Calculated properties

HSE06-D3(BJ)//r2SCAN+rVV10 run on a-HfO2 with an OH site density of 6.7 sites/nm², reaction O-[C5H13O2Si]* + Hf(MeCp)2Me(OMe) → O-Hf(MeCp)2(OMe)* + [C5H13O2Si]Me* (Hf(MeCp)2Me(OMe) = methoxo(methyl)bis(methylcyclopentadienyl)hafnium) at a full inhibitor layer of trimethoxy(propyl)silane (bound by Si(nPr)(OMe)3 + H* → SiC5H13O2* + CH4O; 2.5 per nm²), less one molecule per cell,, 1.19 nm² supercell (remark: not checked against measurements; a spectator ligand has slipped on or left its metal; an unconfirmed saddle; one patch of a glass that a learned potential made) finished: transition-state energy (relative to the separated reactants) = 0.98 eV, activation barrier (from the adsorbed state) = 2.19 eV
PBE0-D3(BJ) on r2SCAN+rVV10 geometries run on hydrogenated amorphous SiC with 42 atomic percent hydrogen (simulated as Si40C44H60), reaction Si-Si + H2 → Si-H + H-Si of one molecule with one Si-Si bond, at one 2.4 Å bond picked as typical, with the attacked Si bonded to 3 C and 1 Si, and the leaving Si to 1 H, 1 C and 2 Si at angles of 106°, 107° and 115° to the bond (remark: barely checked against measurements; the glass is a bond-switching model; other bonds change too; probably about 0.2 eV too low, to judge by coupled cluster on molecules; the highest of 2 saddles; a higher saddle may lie on the way) finished: transition-state energy (relative to the free gas and the empty glass) = 2.42 eV, activation barrier (from the molecule's lowest state beside the bond) = 2.56 eV
rev-vdW-DF2//r2SCAN+rVV10 run on Cu2O(100) slab with 5.6 bridge-bonded OH per nm² (native Cu oxide model), reaction O-H* + Ru(tmm)(CO)3 → O-Ru(CO)3(tmm·H)* (Ru(tmm)(CO)3 = tricarbonyl(trimethylenemethane)ruthenium) at a full inhibitor layer of butylphosphonic acid (bound by BuPO3H2 + OH* → PC4H10O3* + H2O; 5.6 per nm²), less one molecule per cell,, 1.43 nm² supercell (remark: not checked against measurements; from a constrained structure, not a true saddle; the reference layer relaxed to a lower form) finished: transition-state energy (relative to the separated reactants) = 4.93 eV, activation barrier (from the adsorbed state) = 5.47 eV, shift of the transition-state energy by the inhibitor (inhibited less uninhibited surface, each at its best site) = 4.54 eV
ωB97M-V//r2SCAN+rVV10 run on hydroxylated ZrO2(-111) in the monoclinic phase, with 4.5 bridging OH/nm², reaction O-H* + HfCp2Me2 → O-Hf(C5H5)Me2* + CpH (HfCp2Me2 = bis(cyclopentadienyl)dimethylhafnium), 1.33 nm² supercell (remark: r2SCAN+rVV10 missed its lab check on barriers; a lower path may exist) finished: transition-state energy (relative to the separated reactants) = -0.16 eV
r2SCAN+rVV10 run on bare Cu(111), reaction Ru(EtCp)2 → Ru(EtCp)* + EtCp* (Ru(EtCp)2 = bis(ethylcyclopentadienyl)ruthenium) at a full inhibitor layer of butylphosphonic acid (bound by BuPO3H2 → PC4H10O3* + ½ H2; 5.4 per nm²), 1.48 nm² cell (remark: not checked against measurements; a surface atom is drawn up, over an unknown barrier; from a constrained structure, not a true saddle) finished: transition-state energy (relative to the separated reactants) = 4.32 eV, activation barrier (from the adsorbed state) = 4.92 eV, shift of the transition-state energy by the inhibitor (inhibited less uninhibited surface, each at its best site) = 4.46 eV
rev-vdW-DF2//r2SCAN+rVV10 run on bare tungsten(110), reaction [C4H10O3Si]H* + MoCl5 → [C4H10O3Si]MoCl4* + HCl at a full inhibitor layer of butyltrihydroxysilane (bound by Si(nBu)(OH)3 → SiC4H11O3* + ½ H2; 5.4 per nm²), 1.48 nm² supercell (remark: not checked against measurements; from a constrained structure, not a true saddle) finished: transition-state energy (relative to the separated reactants) = 0.99 eV
rev-vdW-DF2//r2SCAN+rVV10 run on a-SiO2 with an OH site density of 4.1 sites/nm², reaction O-H* + HfI4 → O-HfI3* + HI at a full inhibitor layer of bis(dimethylamino)dimethylsilane (bound by SiMe2(NMe2)2 + H* → SiC4H12N* + C2H7N; 2.1 per nm²), 1.45 nm² supercell (remark: not checked against measurements; one patch of a glass that a learned potential made; the slab has a lower form) finished: transition-state energy (relative to the separated reactants) = 0.23 eV, activation barrier (from the adsorbed state) = 0.49 eV, shift of the transition-state energy by the inhibitor (inhibited less uninhibited surface, each at its best site) = 0.82 eV, reaction energy (from the separated reactants to the adsorbed products) = 0.13 eV, reaction energy (from the separated reactants to the separated products) = -0.29 eV
r2SCAN+rVV10 run on GeS2 glass, reaction Ge-S + H2O → Ge-OH + H-S of one molecule with one Ge-S bond, attack at the Ge of one GeS4 unit, 2.26 Å bond taken as typical, leaving S shared by 2 Ge with a bridging angle of 82° (remark: barely checked against measurements; a learned potential made the glass; probably about 0.2 eV too low, to judge by coupled cluster on molecules) finished: transition-state energy (relative to the free gas and the empty glass) = 0.76 eV, activation barrier (from the molecule's lowest state beside the bond) = 0.83 eV